Crystal	Method	Remark	Result
InGaAs₂(110) contacted by Cd	r2SCAN with HSE06 band edges	this method failed a lab check: a barrier's change between two contacts on one III–V crystal; this method failed a lab check: a barrier's change between two nitrides or other such compounds on Si or Ge	n-type Schottky barrier height 0.114 eV; p-type Schottky barrier height 0.405 eV
Pm-3m YAg(110) on P63mc GaN(11-20)	r2SCAN+rVV10	-	shortest interatomic distance across the interface 2.21 Å; dipole-induced potential shift at the interface -1.21 eV
cubic CsBr(110) deposited on tetragonal Ba₂CaWO₆(112)	r2SCAN+rVV10	-	interfacial work of separation 0.693 J m⁻²; shortest interatomic distance across the interface 3.11 Å; dipole-induced potential shift at the interface -0.891 eV
PbHfO₃/BaSnO₃ on Sr₀.₅Ca₀.₅ZrO₃(001)	a dielectric-dependent hybrid with spin–orbit coupling	-	VBO (PbHfO₃ relative to BaSnO₃) 1.28 eV; theoretical bandgap of PbHfO₃ 3.50 eV; theoretical bandgap of BaSnO₃ 3.39 eV